DFT results

Ru(acac)(CO) adsorbed on Ru(10-15), acac: acetylacetonate by rev-vdW-DF2 => shortest bond from adsorbate Ru to surface Ru 2.49 Å, smallest bond length between C of the adsorbate and Ru of the surface 2.22 Å, smallest bond length between O of the adsorbate and Ru of the surface 1.96 Å, largest C-C bond length inside the adsorbate 1.51 Å, longest C-O bond length in the adsorbate 1.35 Å, adsorbate Ru–O bond length 2.11 Å